AlEt3 adsorbed on hydroxylated monoclinic HfO2(-111), with 2.3 terminal OH, 2.3 bridging OH and 2.3 H2O per nm², coverage 0.76 per nm², intact
functional: rev-vdW-DF2//r2SCAN+rVV10
remark: not checked against measurements; counts from the monomer, though the vapour can be largely dimers; a bond of the surface opens
E_ads (negative for stable adsorption): -1.52 eV

amorphous SiO2 with 4.1 OH per nm², reaction [CHO2]* + Mo(CO)6 → [CHO2]Mo(CO)5* + CO at a full inhibitor layer of HCOOH (bound by HCOOH + OH* → CHO2* + H2O; 4.1 per nm²), 1.45 nm² cell, gas at 10 Pa
functional: transition-state theory on optB88-vdW//r2SCAN+rVV10
remark: not checked against measurements; from a constrained structure, not a true saddle; one patch of a glass that a learned potential made; the slab has a lower form; with estimated vibrations
Ea(from adsorbed state, 250 °C) in the Arrhenius rate law: 1.34 eV
log10 of the forward rate constant from the adsorbed state (s⁻¹) at 250 °C: -0.1
log10 of the reverse rate constant in s⁻¹ at 250 °C: 7.1
log10 of the fraction of impinging molecules that react at 250 °C: -10.9

H2 adsorbed on the (111) face of rhodium with an existing adlayer of 2.5 acac/nm², 1.57 nm² cell, acac: acetylacetonate
functional: rev-vdW-DF2
net adsorbate charge (Bader partitioning of the electron density): 0.04 e
Δφ on adsorption: -0.04 eV
harmonic ν_max of the adsorbate: 2482 1/cm

gas-phase dissociative electron attachment e⁻ + MoOCl(NMe2) → MoOCl⁻ + NMe2
functional: B2GP-PLYP-D3(BJ)//ωB97X-D3(BJ)
remark: not checked against measurements; a ground state's spin is unsure
minimum energy thermochemically required for the reaction at 0 K: 2.04 eV

gas-phase dissociation Ta(NEtMe)⁻ → Ta + NEtMe⁻
functional: ωB97M-V//ωB97X-D3(BJ)
remark: not checked against measurements; an atom's spin-orbit lowering may be too small
dissociation energy (T = 0 K): 2.97 eV

non-crystalline InGaZnO4 formed by cooling at 270 kelvin per picosecond, In atom (bonded to 5 O and 1 H; to 5 O without the defect; 2.34 Å from the defect) at interstitial H (charge -1; as H on metal; nearest metals Ga at 1.7 Å, In at 2.3 Å, Ga at 2.5 Å, Ga at 2.6 Å and Zn at 3.1 Å)
functional: DFT (r2SCAN)
remark: not checked against measurements; a learned potential made the glass; usually not the lowest form at this charge; without the cell's charged background, about 0.2 eV higher per unit of positive charge; with the core hole its sign may differ
In 1s binding energy shift without final-state effects, relative to the In average in the defect-free film: 0.43 eV
In 1s binding energy shift without final-state effects, relative to the same atom in the absence of the defect: 0.10 eV

interstitial H near the interface of amorphous HfO2 on amorphous InGaZnO4, 0.3 Å into the amorphous HfO2 from interface 1, bonded to 1 O at charge +1, bonded to 1 In + 1 Zn at charge -1
functional: HISS
remark: one site in one model; a metastable level in HSE06; its depth differs with its charge; the same calculation in HSE06 missed its lab check
0/-1 trap level above the valence band edge of amorphous InGaZnO4: 1.46 eV

non-crystalline HfO2 layer over a non-crystalline In3GaZn2O8 underlayer, mean line of the regular Hf atoms inside the amorphous HfO2 in a stack
functional: HSE06 ΔSCF
remark: one small model of the interface
Hf 4f binding-energy shift from gaseous HfF4, with the solid referenced to the VBM of amorphous In3GaZn2O8 and the gas to the vacuum level: -11.35 eV

gas-phase reaction AlMe2(iBu) → AlHMe2 + Me2C=CH2
functional: PBE0-D3(BJ)
imaginary frequency of the transition state (absolute value): 611 1/cm
TS C-H bond distance (cleaving bond): 1.746 Å
TS Al-C bond distance (cleaving bond): 2.119 Å
transition-state Al-H bond length (bond being formed): 1.668 Å

gas-phase protolysis Rh(acac)(cod) + HCOOH → Rh(HCOO)(cod) + Hacac, Hacac: acetylacetone (enol), acac: acetylacetonate, cod: 1,5-cyclooctadiene
functional: ωB97X-D3(BJ)
ΔS_rxn at 298 K and 1 bar: 18.9 J/(mol K)
vibrational zero-point term in ΔrH: -1.4 kJ mol⁻¹

Si(100)-(2×1) with the dangling bond of every dimer atom saturated by one Cl, surface Si atom (bonded to Cl and 2 Si, and to C of the adsorbate; 1.8 Å below the adsorbate-free surface's top heavy atom) beside reacted EtCOOH (inserted into a surface Si-Si bond), coverage 0.85 per nm²
functional: r2SCAN on r2SCAN+rVV10 geometries
remark: other products may be lower
ground-state partial charge on Si from Bader analysis: 1.28 e
Bader atomic charge q(Si) in the core-hole final state, hole charge counted: 0.18 e

amorphous oxide with a metal composition of In:Ga:Zn = 1:2:1, O atom (neighbours Ga at 1.90 Å (which has 4 O), Zn at 1.99 Å (4 O), In at 2.13 Å (6 O), In at 2.20 Å (6 O)), defect-free, quenched sample 4, 1 eV broadening, energy scale calibrated to ZnO's measured peak
functional: r2SCAN with half a core hole
remark: such values missed their lab check; a learned potential made the glass
O K-edge absorption onset at a cross section of 0.25 Mb: 532.79 eV
absorption-weighted mean photon energy ⟨E⟩ at the O K edge from 528 to 548 eV: 538.94 eV
photon energy of the 1st of 2 absorption maxima at the oxygen K edge: 534.7 eV
photon energy of O K-edge absorption peak 2 of 2: 537.9 eV